short-circuited metal-ferroelectric-metal capacitor with (001)-oriented Pca21 Hf₀.₅Zr₀.₅O₂ and RuAl(110) electrodes, 8 cation planes thick, ordered alloy, CsCl-type RuAl strained to fit the film, abrupt single-domain model, polarization counted from cubic fluorite, with 1/2 O added and 1/2 H added for each outermost cation at its top interface, polarized away from the top interface by LDA on r2SCAN+rVV10 geometries (remark: not checked against measurements) → out-of-plane electric field Ez inside the film (negative if antiparallel to P) 0.5 MV/cm
short-circuited TiN(111)/wz-Al₀.₆₇Sc₀.₃₃N(0001)/TiN(111) heterostructure with each electrode terminated by its Ti plane, 8 cation planes thick, ordered alloy with zigzag chains of the rarer cation, rock-salt TiN strained to fit the film, abrupt single-domain model, with 1 N removed and 1 O added for each outermost cation at its top interface, polarized away from the top interface by RPBE on r2SCAN+rVV10 geometries (remark: not checked against measurements; the electrode is strained by up to 5.6%) → out-of-plane electric field Ez inside the film (negative if antiparallel to P) 3.7 MV/cm
short-circuited Pt(001)/BaTiO₃(001)/Pt(001) capacitor with a tetragonal P4mm film, N = 17 cation planes, BaO-terminated, fcc Pt with the film's in-plane lattice constant, sharp-interface single-domain model, Pb on all terminal cation sites of the top interface, P oriented from the bottom interface toward the top by PBEsol on r2SCAN+rVV10 geometries (remark: not checked against measurements) → out-of-plane electric field Ez inside the film (negative if antiparallel to P) -0.3 MV/cm
shorted MIM capacitor with a wurtzite Al₀.₈₆Sc₀.₁₄N(0001) dielectric and Ta(111) electrodes, monodomain layer 8 cation planes thick, lower-fraction cation ordered into zigzag chains, abrupt junctions, bcc Ta strained to be commensurate with the layer by TASK on r2SCAN+rVV10 geometries (remark: not checked against measurements; an electrode reconstructed) → out-of-plane electric field Ez inside the film (negative if antiparallel to P) -0.1 MV/cm
a shorted capacitor of wurtzite Al0.86B0.14N (0001) between Ti(0001) electrodes, 8 cation planes thick, ordered alloy with zigzag chains of the rarer cation, hcp Ti strained to fit the film, single domain by LDA on r2SCAN+rVV10 geometries (remark: not checked against measurements; an electrode reconstructed; an interface reacted) → out-of-plane electric field Ez inside the film (negative if antiparallel to P) 0.1 MV/cm
a shorted capacitor of polar (Pca21) Hf0.5Zr0.5O2 (001) between Si-ended MoSi2(001) electrodes, 8 cation planes thick, ordered alloy, tetragonal MoSi2 strained to fit the film, abrupt single-domain model, polarization counted from cubic fluorite by LDA on r2SCAN+rVV10 geometries (remark: not checked against measurements) → out-of-plane electric field Ez inside the film (negative if antiparallel to P) 5.2 MV/cm
a shorted capacitor of wurtzite Zn0.67Mg0.33O (0001) between Al-ended RuAl(001) electrodes, 8 cation planes thick, ordered alloy with zigzag chains of the rarer cation, CsCl-type RuAl strained to fit the film, abrupt single-domain model by RPBE on r2SCAN+rVV10 geometries (remark: not checked against measurements; the electrode is strained by up to 5.9%; sensitive to the k-mesh; carriers spilled into the film in r2SCAN+rVV10, so barriers and fields reflect a pinned band edge, not the interface) → out-of-plane electric field Ez inside the film (negative if antiparallel to P) -1.8 MV/cm
metal-ferroelectric-metal stack of (001)-oriented Pca2_1 Hf₀.₅Zr₀.₅O₂ and Ni(001) electrodes at zero bias, thickness = 8 cation planes, ordered alloy configuration, misfit strain applied to the fcc Ni electrodes, abrupt interfaces and a single domain assumed, polarization w.r.t. nonpolar cubic fluorite by RPBE on r2SCAN+rVV10 geometries (remark: not checked against measurements) → out-of-plane electric field Ez inside the film (negative if antiparallel to P) 2.6 MV/cm
Ru/o-Hf₀.₅Zr₀.₅O₂/Ru stack in short circuit ((111)-oriented Pca2_1 film, (0001)-oriented metal), 6 cation planes thick, ordered alloy, hcp Ru strained to fit the film, single domain, polarization counted from cubic fluorite, with Ga in place of all the outermost cations and 1/2 O removed for each outermost cation at its top interface, polarized toward the top interface by PBEsol on r2SCAN+rVV10 geometries (remark: not checked against measurements; an interface reacted) → out-of-plane electric field Ez inside the film (negative if antiparallel to P) 5.4 MV/cm
TiN/o-Hf₀.₅Zr₀.₅O₂/TiN stack in short circuit ((001)-oriented Pca2_1 film, Ti-terminated (111) electrodes), 8 cation planes thick, ordered alloy, rock-salt TiN strained to fit the film, abrupt single-domain model, polarization counted from cubic fluorite, with Hf in place of all the outermost cations at its top interface, polarized away from the top interface by RPBE on r2SCAN+rVV10 geometries (remark: not checked against measurements; the film became distorted at an interface) → out-of-plane electric field Ez inside the film (negative if antiparallel to P) -2.3 MV/cm
metal-ferroelectric-metal stack of (111)-oriented Pca2_1 Hf₀.₅Zr₀.₅O₂ and Rh(111) electrodes at zero bias, 6 cation planes thick, ordered alloy, fcc Rh strained to fit the film, abrupt single-domain model, polarization counted from cubic fluorite, with 1/2 O removed and 1/2 N added for each outermost cation at its top interface, polarized toward the top interface by TASK on r2SCAN+rVV10 geometries (remark: not checked against measurements) → out-of-plane electric field Ez inside the film (negative if antiparallel to P) -2.1 MV/cm
shorted capacitor of wurtzite Al0.67Sc0.33N (0001) on Mo(110) and under Ru(0001), 8 cation planes thick, ordered alloy with zigzag chains of the rarer cation, bcc Mo and hcp Ru strained to fit the film, abrupt single-domain model, polarized toward the top interface by RPBE on r2SCAN+rVV10 geometries (remark: not checked against measurements) → out-of-plane electric field Ez inside the film (negative if antiparallel to P) 2.9 MV/cm
a shorted capacitor of polar (Pca21) ZrO2 (001) between W-ended WN(0001) electrodes, 8 cation planes thick, NiAs-type WN strained to fit the film, abrupt single-domain model, polarization counted from cubic fluorite by TASK on r2SCAN+rVV10 geometries (remark: not checked against measurements; the electrode is strained by up to 6.8%) → out-of-plane electric field Ez inside the film (negative if antiparallel to P) 1.3 MV/cm
short-circuited Ru(0001)/wurtzite Al₀.₈₆B₀.₁₄N(0001)/Ru(0001) capacitor, thickness: 8 cation planes, alloy ordering: zigzag chains of the minority cation, electrodes: hcp Ru strained to the film, domain state: single by TASK on r2SCAN+rVV10 geometries (remark: not checked against measurements; an interface reacted) → out-of-plane electric field Ez inside the film (negative if antiparallel to P) 4.0 MV/cm
RuO₂/o-Hf₀.₅Zr₀.₅O₂/RuO₂ stack in short circuit ((001)-oriented Pca2_1 film, O-terminated (100) electrodes), 8 cation planes thick, ordered alloy, rutile RuO2 strained to fit the film, abrupt single-domain model, polarization counted from cubic fluorite, with 1/2 O added and 1/2 H added for each outermost cation at its top interface, polarized toward the top interface by RPBE on r2SCAN+rVV10 geometries (remark: not checked against measurements; sensitive to spin) → out-of-plane electric field Ez inside the film (negative if antiparallel to P) 0.9 MV/cm
short-circuited RhAl(001)/wz-Ga₀.₆₇Sc₀.₃₃N(0001)/RhAl(001) heterostructure with each electrode terminated by its Rh plane, 8-cation-plane alloy film, zigzag-chain minority-cation order, CsCl-type RhAl strained to match, abrupt contacts, single-domain state by LDA on r2SCAN+rVV10 geometries (remark: not checked against measurements) → out-of-plane electric field Ez inside the film (negative if antiparallel to P) -2.5 MV/cm
TiN/o-ZrO₂/TiN stack in short circuit ((001)-oriented Pca2_1 film, Ti-terminated (111) electrodes), 8 cation planes thick, rock-salt TiN strained to fit the film, abrupt single-domain model, polarization counted from cubic fluorite, with 1/2 O removed for each outermost cation at its top interface, polarized toward the top interface by LDA on r2SCAN+rVV10 geometries (remark: not checked against measurements; a band edge is near the Fermi level in r2SCAN+rVV10, so carriers may spill into the film) → out-of-plane electric field Ez inside the film (negative if antiparallel to P) -2.7 MV/cm
short-circuited Ag(001)/BaTiO₃(001)/Ag(001) capacitor with a tetragonal P4mm film, 17 cation planes, BaO termination, fcc Ag electrodes adopting the film's in-plane lattice, abrupt single-domain model by PBEsol in Quantum ESPRESSO on r2SCAN+rVV10 geometries (remark: not checked against measurements; sensitive to the k-mesh) → out-of-plane electric field Ez inside the film (negative if antiparallel to P) -2.1 MV/cm
TaN/o-Hf₀.₅Zr₀.₅O₂/TaN stack in short circuit ((001)-oriented Pca2_1 film, Ta-terminated (111) electrodes), 8 cation monolayers, chemically ordered, rocksalt TaN epitaxially strained to the ferroelectric, atomically sharp interfaces, monodomain, P referenced to the Fm-3m fluorite phase by PBEsol on r2SCAN+rVV10 geometries (remark: not checked against measurements; an electrode reconstructed) → out-of-plane electric field Ez inside the film (negative if antiparallel to P) 4.3 MV/cm
short-circuited Au(001)/PbZr₀.₅Ti₀.₅O₃(001)/Au(001) capacitor with a tetragonal P4mm film, 17 cation planes thick, ending in PbO, ordered alloy, fcc Au strained to fit the film, abrupt single-domain model by r2SCAN+rVV10 (remark: not checked against measurements) → out-of-plane electric field Ez inside the film (negative if antiparallel to P) -3.5 MV/cm
short-circuited Al(001)/PbTiO₃(001)/Al(001) capacitor with a tetragonal P4mm film, 16 cation planes, lower termination TiO₂, upper termination PbO, face-centered cubic Al epitaxially strained to the film, no intermixing, single domain, P away from the lower interface by RPBE on r2SCAN+rVV10 geometries (remark: not checked against measurements; carriers spilled into the film in r2SCAN+rVV10, so barriers and fields reflect a pinned band edge, not the interface) → out-of-plane electric field Ez inside the film (negative if antiparallel to P) 1.3 MV/cm
W/o-HfO₂/W stack in short circuit ((001)-oriented Pca2_1 film, (110)-oriented metal), 8 cation planes thick, bcc W strained to fit the film, abrupt single-domain model, polarization counted from cubic fluorite, with 1 O added for each outermost cation at its top interface, polarized toward the top interface by PBEsol on r2SCAN+rVV10 geometries (remark: not checked against measurements) → out-of-plane electric field Ez inside the film (negative if antiparallel to P) 0.1 MV/cm
Pt/o-Hf₀.₅Zr₀.₅O₂/Pt stack in short circuit ((001)-oriented Pca2_1 film, (110)-oriented metal), thickness = 8 cation planes, ordered alloy configuration, misfit strain applied to the fcc Pt electrodes, abrupt interfaces and a single domain assumed, polarization w.r.t. nonpolar cubic fluorite by LDA on r2SCAN+rVV10 geometries (remark: not checked against measurements; the electrode is strained by up to 5.7%; an electrode reconstructed) → out-of-plane electric field Ez inside the film (negative if antiparallel to P) 4.6 MV/cm
short-circuited CoAl(001)/wz-Zn₀.₆₇Mg₀.₃₃O(0001)/CoAl(001) heterostructure with each electrode terminated by its Al plane, 8-cation-plane film, minority cations ordered in zigzag chains, CsCl-prototype CoAl strained to the film's in-plane lattice, single domain by RPBE on r2SCAN+rVV10 geometries (remark: not checked against measurements; an interface reacted; sensitive to the k-mesh; carriers spilled into the film in r2SCAN+rVV10, so barriers and fields reflect a pinned band edge, not the interface) → out-of-plane electric field Ez inside the film (negative if antiparallel to P) -1.1 MV/cm